Calculated properties

A Ga atom (bonded to 4 O; 3.24 Å from the defect) at interstitial H (charge -1; as H on metal; nearest metals In at 1.7 Å, In at 3.0 Å, Ga at 3.2 Å, In at 3.3 Å and Zn at 3.6 Å) in low-density amorphous InGaZnO4 (4.75 g/cm³) was studied in DFT-r2SCAN (remark: not checked against measurements; a learned potential made the glass; usually not the lowest form at this charge; without the cell's charged background, about 0.2 eV higher per unit of positive charge; with the core hole its sign may differ), where its initial-state ΔBE(Ga 1s) vs. the Ga mean in the defect-free film equals 0.31 eV and its initial-state ΔBE(Ga 1s) vs. the same atom without the defect equals -0.07 eV.